DFT results

compound & symmetry & method & remark & electron effective mass [m_e] \\
\hline
Al8As5PSb2 & #160 & r2SCAN & - & 0.35 \\
CaGeS2 & #6 & PBEsol & - & 0.20 \\
Al3As2InSb2 & #160 & r2SCAN & - & 0.09 \\
MgCd2ZnTe4 & R3m & r2SCAN & - & 0.12 \\
AgN2P & #122 & PBEsol & - & 0.45 \\
GeO5SiZn & #15 & r2SCAN+D3(BJ) & - & 0.36 \\
Sr2CdP2 & Cmc21 & optB88-vdW & - & 0.14 \\
Cd2STe3Zn2 & #38 & PBEsol & doubtful: the gap is so narrow that the bands may be inverted & 0.07 \\
HfSi2GeO8 & Cmm2 & LMBJ & - & 0.47 \\
LiTlSSe & Cc & TASK & - & 0.40 \\
cesium rubidium zinc telluride CsRbZnTe & #216 & PBEsol & - & 0.33 \\
Cl4In2Se & #139 & rev-vdW-DF2 & doubtful & 0.83 \\
indium tin sulfide In2SnS5 & #1 & mBJ & - & 0.47 \\
cesium gold copper selenide Cs2AuCuSe2 & #12 & LDA & - & 0.30 \\
SnPbCl4 & P-1 & LDA & - & 0.67 \\
magnesium hafnate (MgHfO3) & #155 & r2SCAN & - & 1.17 \\
BrCl5GeRb2 & #107 & PBEsol & - & 0.47 \\
Cl6RbSbZn & #149 & MS-B86bl & - & 1.59 \\
MgZn4SSe4 & R3m & GAM & - & 0.13 \\
Cd2S4SeZn3 & #44 & r2SCAN & - & 0.16 \\
HfPtSSe3Te2Zr & #8 & vdW-DF & doubtful: the gap is so narrow that the bands may be inverted & 1.94 \\
barium aluminum gallium oxide Ba2AlGa3O8 & #1 & HSE06 & - & 0.40 \\
magnesium zinc tin oxide MgZnSn2O6 & #44 & r2SCAN & - & 0.31 \\
ScAuS2 & R3m & PBEsol+U & - & 0.42 \\